Computed values

HSE06 predicts that O25 P1 Ta9 (space group No. 82) has a magnetization M of 0.00 μ_B/atom.
r2SCAN predicts that Lu1 Mg1 Pd2 (space group No. 225) has a magnetization M of 0.00 μ_B/atom.
r2SCAN+rVV10 predicts that Ga2 La2 Te1 (space group No. 194) has a magnetization M of 0.00 μ_B/atom.
r2SCAN+rVV10 predicts that Cl1 Se1 Tl3 (space group No. 62) has a magnetization M of 0.00 μ_B/atom.
r2SCAN+D4 gives Cl1 Ge1 N1 (space group No. 29) a magnetization M of 0.00 μ_B/atom.
HSE06 gives Au1 K1 S1 (space group No. 63) a magnetization M of 0.00 μ_B/atom.
r2SCAN gives Pt2Ga3 (space group P-3m1) a magnetization M of 0.00 μ_B/atom.
r2SCAN gives MoCdZn8 (space group P-3m1) a magnetization M of 0.00 μ_B/atom.
r2SCAN gives Be1 Li1 Pd2 (space group No. 225) a magnetization M of 0.00 μ_B/atom.
r2SCAN+rVV10 predicts that Ge2 Pt1 Sr2 Zn1 (space group No. 59) has a magnetization M of 0.09 μ_B/atom.
r2SCAN+rVV10 predicts that As2 Au1 Y1 (space group No. 129) has a magnetization M of 0.00 μ_B/atom.
r2SCAN predicts that Ba1 H1 P1 Pt1 (space group No. 198) has a magnetization M of 0.00 μ_B/atom.